Computed values

formula	system	functional	remark	shift of the vacuum level by the adsorbate (relative to the adsorbate-free surface) [eV]
silanol-terminated SiO2 (α-cristobalite, (101) face) with 4.9 single ≡Si–OH sites per nm²	adsorbed product of the step O-Hf(NEtMe)3* + H → O-Hf(NEtMe)2(NMeCHMe)* + H2 (earlier: Hf(NEtMe)4 binds at O-H and loses NEtMe as HNEtMe), adsorbed at a surface density of 0.61 × 10¹⁴ per cm²	r²SCAN on r²SCAN+rVV10 geometries	the product may have lower forms	-0.43
beta-Si3N4 (10-10) (clean surface)	reacted HF (split into F (on Si) and H (on N)), adsorbed at a surface density of 0.76 × 10¹⁴ per cm²	r²SCAN on r²SCAN+rVV10 geometries	other products may be lower	-0.08
bare monoclinic-phase ZrO2 (-111) substrate	reacted SiH2I2 (split into H2ISi (on O and Zr) and I (on Zr)), adsorbed at a surface density of 0.75 × 10¹⁴ per cm²	r²SCAN on r²SCAN+rVV10 geometries	other products may be lower	0.17
(OH + H)/Ge(100)-(2×1) (one pair per dimer, all OH on one side of the row)	adsorbed product of the step O-H* + Hf(NMe2)4 → O-Hf(NMe2)3* + HNMe2, adsorbed at a surface density of 0.78 × 10¹⁴ per cm²	r²SCAN on r²SCAN+rVV10 geometries	the product may have lower forms	-0.40
a-Al2O3 with OH coverage of 7.2 nm⁻²	intact adsorbed SiMe3(OMe), adsorbed at a surface density of 0.90 × 10¹⁴ per cm²	r²SCAN on r²SCAN+rVV10 geometries	one small patch, and a learned potential made the glass; the surface is metastable, as it has a lower form	-0.77
bare monoclinic-phase HfO2 (-111) substrate	intact adsorbed MeOH, adsorbed at a surface density of 0.76 × 10¹⁴ per cm²	r²SCAN on r²SCAN+rVV10 geometries	-	-0.37
Si0.5Ge0.5(100)-(2×1), with one H on each dimer atom	reacted H2O2 (split into 2 × OH (on Si)), coverage 0.82 per nm²	r²SCAN on r²SCAN+rVV10 geometries	one random arrangement of the alloy; other products may be lower	-0.07
hydroxylated MgO(111) (13.1 bridging OH/nm²)	adsorbed product of the step OH* + EtSH → SEt* + H2O, adsorbed at a surface density of 1.09 × 10¹⁴ per cm²	r²SCAN on r²SCAN+rVV10 geometries	the product may have lower forms	1.18
clean rutile-TiO2(110) slab	adsorbed product of the step SiMe3(NMe2) → SiMe3* + NMe2*, adsorbed at a surface density of 0.87 × 10¹⁴ per cm²	r²SCAN on r²SCAN+rVV10 geometries	the product may have lower forms	-1.05
adsorbate-free Si(100) with buckled Si-Si dimers in a p(2×2) arrangement	intact adsorbed CO, adsorbed at a surface density of 0.85 × 10¹⁴ per cm²	r²SCAN on r²SCAN+rVV10 geometries	-	-0.09
AlN(10-10) fully covered with Al-NH2 and N-H groups (one NH2 per top Al, one H per top N)	adsorbed product of the step N-H* + SiH2Cl2 → N-SiH2Cl* + HCl, adsorbed at a surface density of 1.08 × 10¹⁴ per cm²	r²SCAN on r²SCAN+rVV10 geometries	the product may have lower forms	1.25
InGaZnO4 (amorphous, bare surface)	intact adsorbed AlEt3, adsorbed at a surface density of 0.86 × 10¹⁴ per cm²	r²SCAN on r²SCAN+rVV10 geometries	one small patch, and a learned potential made the glass; at best metastable, as a reacted form is lower	-0.53
beta-Ga2O3 (010) (clean surface)	adsorbed product of the step MoO2Cl2 → MoO2Cl* + Cl*, adsorbed at a surface density of 0.73 × 10¹⁴ per cm²	r²SCAN on r²SCAN+rVV10 geometries	the surface is metastable, as it has a lower form; the product may have lower forms	0.15